We ran LAK on r2SCAN geometries on an O atom (bonded to 1 In, 1 Ga and 2 Zn; 3.26 Å from the defect) at interstitial H (charge +1; as a hydroxyl; nearest metals Zn at 2.3 Å, Zn at 2.4 Å, In at 2.6 Å, Zn at 2.7 Å and Ga at 2.9 Å) in low-density amorphous structure of InGaZnO4 at 4.75 grams per cubic centimetre (remark: such values missed their lab check; a learned potential made the glass) and found that its oxygen-17 quadrupolar coupling C_Q is 3.12 MHz. We ran LAK on r2SCAN geometries on an O atom (bonded to 3 In and 1 Zn at 1.96 to 2.22 Å) in amorphous In-Ga-Zn oxide (In:Ga:Zn = 4:2:3) (defect-free, quenched sample 6) (remark: such values missed their lab check; a learned potential made the glass) and found that its oxygen-17 quadrupolar coupling C_Q is 2.03 MHz.